First-principles data

[PBEsol] CsNaCd8Bi6 in Pmmm: near-Fermi-level density of states (DOS, window half-width ≈ 0.4 eV) = 0.292 states/eV per atom
[PBEsol] FePt3 in P4/mmm, +1% biaxial strain in the (001) plane: near-Fermi-level density of states (DOS, window half-width ≈ 0.4 eV) = 0.947 states/eV per atom, max. atomic spin moment m_s = 3.239 Bohr magnetons, total energy per atom referenced to zero strain = 2.633 meV atom⁻¹, mean biaxial stress (tension positive) = 2.839 GPa [lab value: unstrained FePt3 (phase not stated): ordered moment = 3.3 μB (for Fe)]
[PBE] Fe2SnSi in P-6m2: near-Fermi-level density of states (DOS, window half-width ≈ 0.4 eV) = 0.838 states/eV per atom, spin polarisation in the vicinity of the Fermi level = -52.45 %, max. atomic spin moment m_s = 1.363 Bohr magnetons
[rev-vdW-DF2] Re4STe7 in Cm: near-Fermi-level density of states (DOS, window half-width ≈ 0.4 eV) = 0.343 states/eV per atom